Calculations on tetragonal silver zinc indium telluride AgZn₂InTe₄ (I-4) (temperature: 300) with Boltzmann equation in r2SCAN+rVV10 yield a mean lattice thermal conductivity at 300 K by the Boltzmann equation in r2SCAN of 3.79 W/(m K), a lattice thermal conductivity in its worst direction at 300 K by the Boltzmann equation in r2SCAN of 3.54 W/(m K), a ratio of the best direction's lattice thermal conductivity to the worst's at 300 K by the Boltzmann equation in r2SCAN of 1.11, a mean width of the phonons, as a share of their frequency, at 300 K by the Boltzmann equation in r2SCAN of 1.73 % and a share of the lattice thermal conductivity that is tunnelling between modes at 300 K by the Boltzmann equation in r2SCAN of 2.25 %.
With Boltzmann equation in r2SCAN, we obtain for YCuTe2 (P3m1) (temperature: 300) a mean lattice thermal conductivity at 300 K by the Boltzmann equation in r2SCAN of 3.86 W/(m K), a lattice thermal conductivity in r2SCAN at 300 K in the worst direction of 3.10 W/(m K), a ratio of the lattice thermal conductivity in r2SCAN at 300 K in the best direction to that in the worst of 1.37, a mean width of the phonons, as a share of their frequency, in r2SCAN at 300 K of 2.0 % and a share of the lattice thermal conductivity that is tunnelling between modes at 300 K by the Boltzmann equation in r2SCAN of 2.26 %.